DFT results

At the DFT (PBEsol) level, sodium bisulfide (NaHS) (space group I4/m) (+2.4% equibiaxial strain in (001)) shows a static relative permittivity of 11.0.

According to r2SCAN meta-GGA, B4InSc3 (space group Pmmm) has an electron-phonon resistivity at 300 K of 19.7 μΩ·cm.

According to MACE-MPA-0 (machine-learned potential), Hg5MgS2Te4 (space group P3m1) has a Voigt–Reuss–Hill shear modulus of 13.95 GPa, a Hill Young's modulus E_H of 37.13 GPa, a C11 of 60.73 GPa, a C12 of 28.98 GPa, a C13 of 21.09 GPa and a C33 of 66.25 GPa.

According to AM05, PdSi2Zr2 (space group Immm) has a density of electronic states g(E) within roughly 0.2 eV on either side of the Fermi level of 0.633 states/eV per atom.

At the DD-RSH-CAM level, LaO6SbZr (space group P312) shows a theoretical E_g (direct) of 6.609 eV.

According to r2SCAN meta-GGA, FePdPtTa (space group I-4m2) (-2% equibiaxial strain in (001)) has a net magnetic moment μ of 0.53 Bohr magnetons per atom.

According to r2SCAN meta-GGA, IO6PtRb (space group P312) has a crystallographic density D_x of 5.595 g/cm^3, a ⟨d_NN⟩ of 2.030 Å, a lattice parameter a of 5.189 Å, a unit-cell parameter c of 6.408 Å and an average nearest-neighbor distance at the 6-coordinate Rb site of 2.868 Å.

At the r2SCAN meta-GGA level, LaMn2O6 (space group P-31m) shows a polycrystalline transverse sound velocity of 3.067 km s⁻¹ and a Debye temperature (elastic) of 447.6 K.

At the MACE-MPA-0 (machine-learned potential) level, Al4ErNb (space group F-43m) shows a heat of formation of -0.39 eV per atom.

According to PBEsol+D3(BJ), AuLi (space group Pmma) (remark: doubtful) has a V/N of 13.5 A^3/atom.

According to r2SCAN+D3(BJ), CF5NS2 (space group P-1) (under 1 GPa) (remark: without LO-TO splitting) has a highest optical phonon frequency at Γ of 1977 cm^-1.

At the r2SCAN meta-GGA level, CaNi4O8 (space group R-3m) (under uniaxial strain of -0.5% in the [0001] direction) shows a minimum optical phonon frequency ω_min at the Γ point (imaginary modes negative) of 146.0 cm^-1.